First-principles data

We ran r²SCAN on Al2S3 (aluminum sulfide) in Cm, #8 (at the lattice parameters of Ga2S3) and found that its conduction-band effective mass is 0.48 m_e.
When C4H10N2O4 in P212121, #19 is calculated with rVV10 (remark: without LO-TO splitting), the ω_max(Γ) is 3422 cm⁻¹.